Calculated properties

formula & symmetry & system & functional & electron affinity χ [eV] & observed \\
\hline
Bi2Te3 & R-3m & sheet, 2 layers & r2SCAN+rVV10 & 4.41 & Bi2Te3 (R-3m): electron affinity = 5.2 eV \\